Computed values

Crystal & Space group & Case & Method & Remark & Result & experiment \\
\hline
Te & P3121 & at 0.5 GPa & DFT (r2SCAN) & - & isotropic shear modulus μ (Hill approximation) 13.97 GPa; aggregate Young's modulus Y (VRH) 34.32 GPa; elastic modulus C$_{11}$ 27.80 GPa; elastic modulus C$_{12}$ 7.54 GPa; elastic modulus C$_{13}$ 21.03 GPa & Te (P3121) at ambient pressure: Young's modulus 41 GPa, C12 9 GPa (single crystal, 293 K, ultrasonic); Te (trigonal, P3121) at ambient pressure: shear modulus 15.5 GPa (polycrystal, 293 K), C11 32.7 GPa (single crystal), C13 25.7 GPa (single crystal, 298 K) \\
ordered Ba$_{0.5}$Sr$_{0.5}$Cl$_2$ & P4/nmm & (2+2) SL & DFT-LDA & - & isotropic shear modulus μ (Hill approximation) 14.39 GPa; aggregate Young's modulus Y (VRH) 38.84 GPa; Poisson's ratio ν$_H$ in the Hill approximation 0.349; polycrystalline longitudinal sound velocity 4.171 km s⁻¹; transverse sound velocity v$_t$ of the polycrystalline aggregate 2.006 km s⁻¹; Debye temperature Θ$_D$ from the average sound velocity 220.1 K & - \\
Ga$_7$P$_2$N$_4$Sb & R3m & - & MACE-MPA-0 (machine-learned potential) & - & isotropic shear modulus μ (Hill approximation) 19.40 GPa; aggregate Young's modulus Y (VRH) 51.19 GPa; elastic modulus C$_{11}$ 100.9 GPa; elastic modulus C$_{12}$ 32.04 GPa; elastic modulus C$_{13}$ 17.25 GPa; elastic modulus C$_{33}$ 91.58 GPa & - \\
VInSbF6 & P3 & - & rVV10 & - & isotropic shear modulus μ (Hill approximation) 10.85 GPa; aggregate Young's modulus Y (VRH) 28.15 GPa; elastic modulus C$_{11}$ 67.34 GPa; elastic modulus C$_{12}$ 42.76 GPa; elastic modulus C$_{13}$ 15.31 GPa; elastic modulus C$_{33}$ 13.60 GPa & - \\
RbIF$_6$ & R-3 & - & SevenNet-0 (machine-learned potential) & - & isotropic shear modulus μ (Hill approximation) 5.14 GPa; aggregate Young's modulus Y (VRH) 12.35 GPa; elastic modulus C$_{11}$ 12.57 GPa; elastic modulus C$_{12}$ 1.34 GPa; elastic modulus C$_{13}$ 2.62 GPa; elastic modulus C$_{33}$ 28.38 GPa & - \\
rock-salt scandium monosulfide & Fm-3m & - & PET-OMAD-S (machine-learned potential) & - & isotropic shear modulus μ (Hill approximation) 58.34 GPa; aggregate Young's modulus Y (VRH) 147.7 GPa; elastic modulus C$_{11}$ 267.6 GPa; elastic modulus C$_{12}$ 23.76 GPa; elastic modulus C$_{44}$ 33.85 GPa; Γ-point frequency of the computational cell's topmost phonon branch 344.5 cm^-1 & - \\
Ti3Rh & Pm-3n & - & PET-OMAD-S (machine-learned potential) & doubtful: the cell is unstable against strain in DFT & isotropic shear modulus μ (Hill approximation) 36.55 GPa; aggregate Young's modulus Y (VRH) 100.9 GPa; elastic modulus C$_{11}$ 188.0 GPa; elastic modulus C$_{12}$ 117.3 GPa; elastic modulus C$_{44}$ 37.37 GPa; Poisson's ratio ν$_H$ in the Hill approximation 0.381 & - \\
Ga$_4$PAs$_2$Sb & R3m & - & GFN1-xTB (tight binding) & - & isotropic shear modulus μ (Hill approximation) 20.05 GPa; aggregate Young's modulus Y (VRH) 54.04 GPa; elastic modulus C$_{11}$ 84.81 GPa; elastic modulus C$_{12}$ 55.52 GPa; elastic modulus C$_{13}$ 33.98 GPa; elastic modulus C$_{33}$ 114.7 GPa & - \\
Al$_5$Bi$_2$As$_2$Sb & R3m & - & PET-OMAD-S (machine-learned potential) & - & isotropic shear modulus μ (Hill approximation) 24.24 GPa; aggregate Young's modulus Y (VRH) 62.77 GPa; elastic modulus C$_{11}$ 84.82 GPa; elastic modulus C$_{12}$ 34.30 GPa; elastic modulus C$_{13}$ 31.23 GPa; elastic modulus C$_{33}$ 95.96 GPa & - \\
Ti$_4$C$_2$SbAs & P-6m2 & - & PET-OMat-S (machine-learned potential) & - & isotropic shear modulus μ (Hill approximation) 77.33 GPa; aggregate Young's modulus Y (VRH) 197.2 GPa; elastic modulus C$_{11}$ 231.1 GPa; elastic modulus C$_{12}$ 100.4 GPa; elastic modulus C$_{13}$ 105.4 GPa; elastic modulus C$_{33}$ 230.2 GPa & - \\
Sc$_2$GeS & R-3m & - & PET-OMAD-S (machine-learned potential) & - & isotropic shear modulus μ (Hill approximation) 47.00 GPa; aggregate Young's modulus Y (VRH) 119.1 GPa; elastic modulus C$_{11}$ 134.4 GPa; elastic modulus C$_{12}$ 50.19 GPa; elastic modulus C$_{13}$ 62.68 GPa; elastic modulus C$_{33}$ 150.3 GPa & - \\
RbSrSb & P4/nmm & - & DFT (PBEsol) & - & isotropic shear modulus μ (Hill approximation) 7.13 GPa; aggregate Young's modulus Y (VRH) 18.66 GPa; elastic modulus C$_{11}$ 30.68 GPa; elastic modulus C$_{12}$ 3.50 GPa; elastic modulus C$_{13}$ 12.67 GPa & - \\
In3Al2P4Sb & R3m & - & PET-OMat-S (machine-learned potential) & - & isotropic shear modulus μ (Hill approximation) 27.06 GPa; aggregate Young's modulus Y (VRH) 70.27 GPa; elastic modulus C$_{11}$ 93.86 GPa; elastic modulus C$_{12}$ 36.32 GPa; elastic modulus C$_{13}$ 37.11 GPa; elastic modulus C$_{33}$ 116.4 GPa & - \\
CaMoN$_2$ & P6$_3$/mmc & - & PET-MAD-S 1.6+D3(BJ) (machine-learned potential) & - & isotropic shear modulus μ (Hill approximation) 160.5 GPa; aggregate Young's modulus Y (VRH) 388.4 GPa; elastic modulus C$_{11}$ 435.4 GPa; elastic modulus C$_{12}$ 153.6 GPa; elastic modulus C$_{13}$ 87.14 GPa; elastic modulus C$_{33}$ 482.7 GPa & - \\
ScNi$_4$Ag & F-43m & - & PET-OMat-S (machine-learned potential) & - & isotropic shear modulus μ (Hill approximation) 74.27 GPa; aggregate Young's modulus Y (VRH) 191.2 GPa; elastic modulus C$_{11}$ 232.3 GPa; elastic modulus C$_{12}$ 108.1 GPa; elastic modulus C$_{44}$ 83.70 GPa; Poisson's ratio ν$_H$ in the Hill approximation 0.287 & - \\
TeO3 & R-3c & at 2 GPa & DFT (PBEsol) & - & isotropic shear modulus μ (Hill approximation) 103.0 GPa; aggregate Young's modulus Y (VRH) 234.9 GPa; elastic modulus C$_{11}$ 212.3 GPa; elastic modulus C$_{12}$ -9.27 GPa; elastic modulus C$_{13}$ 92.05 GPa; elastic modulus C$_{33}$ 274.9 GPa & - \\
Pt$_4$AgTi$_5$ & Pmmm & - & MACE-MPA-0 (machine-learned potential) & - & isotropic shear modulus μ (Hill approximation) 55.47 GPa; aggregate Young's modulus Y (VRH) 150.5 GPa; Γ-point frequency of the computational cell's topmost phonon branch 254.2 cm^-1; Poisson's ratio ν$_H$ in the Hill approximation 0.357; polycrystalline longitudinal sound velocity 4.599 km s⁻¹; transverse sound velocity v$_t$ of the polycrystalline aggregate 2.170 km s⁻¹ & - \\
Sc3Ru2Cd & P4/mmm & - & DFT (PBEsol) & - & isotropic shear modulus μ (Hill approximation) 48.14 GPa; aggregate Young's modulus Y (VRH) 126.1 GPa; elastic modulus C$_{11}$ 207.8 GPa; elastic modulus C$_{12}$ 80.60 GPa; elastic modulus C$_{13}$ 77.07 GPa; elastic modulus C$_{33}$ 135.0 GPa & - \\
Ta$_3$V$_2$ & I4/mmm & - & PET-OMat-S (machine-learned potential) & - & isotropic shear modulus μ (Hill approximation) 26.72 GPa; aggregate Young's modulus Y (VRH) 76.28 GPa; elastic modulus C$_{11}$ 223.8 GPa; elastic modulus C$_{12}$ 149.1 GPa; elastic modulus C$_{13}$ 149.2 GPa; elastic modulus C$_{33}$ 228.0 GPa & - \\
Al$_3$BN$_2$P$_2$ & P-4m2 & - & DFT (PBEsol) & - & isotropic shear modulus μ (Hill approximation) 92.64 GPa; aggregate Young's modulus Y (VRH) 230.8 GPa; elastic modulus C$_{11}$ 300.9 GPa; elastic modulus C$_{12}$ 45.43 GPa; elastic modulus C$_{13}$ 115.2 GPa & - \\
MgPdNiIn & F-43m & - & SevenNet-l3i5 (machine-learned potential) & - & isotropic shear modulus μ (Hill approximation) 17.90 GPa; aggregate Young's modulus Y (VRH) 51.03 GPa; elastic modulus C$_{11}$ 118.5 GPa; elastic modulus C$_{12}$ 112.1 GPa; elastic modulus C$_{44}$ 45.54 GPa; Poisson's ratio ν$_H$ in the Hill approximation 0.426 & - \\
cubic lead fluoride & - & - & DFT (r2SCAN) & - & isotropic shear modulus μ (Hill approximation) 24.90 GPa; aggregate Young's modulus Y (VRH) 67.54 GPa; elastic modulus C$_{11}$ 114.2 GPa; elastic modulus C$_{12}$ 60.45 GPa; elastic modulus C$_{44}$ 23.65 GPa & shear modulus 22.7 GPa (β), Young's modulus 60.6 GPa (β), C11 88.8 GPa (cubic, single crystal, 300 K), C12 46 GPa (cubic), C44 24.54 GPa (cubic, single crystal, 300 K) \\
silver metaborate (AgBO$_2$) & I-42d & - & MACE-MPA-0 (machine-learned potential) & - & isotropic shear modulus μ (Hill approximation) 75.42 GPa; aggregate Young's modulus Y (VRH) 198.2 GPa; elastic modulus C$_{11}$ 298.2 GPa; elastic modulus C$_{12}$ 119.8 GPa; elastic modulus C$_{13}$ 135.3 GPa; elastic modulus C$_{33}$ 228.9 GPa & - \\
Cd$_2$HgZn$_2$Se$_5$ & R3m & - & Stillinger-Weber (force field) & - & isotropic shear modulus μ (Hill approximation) 26.87 GPa; aggregate Young's modulus Y (VRH) 69.88 GPa; elastic modulus C$_{11}$ 104.8 GPa; elastic modulus C$_{12}$ 42.81 GPa; elastic modulus C$_{13}$ 35.06 GPa; elastic modulus C$_{33}$ 91.94 GPa & - \\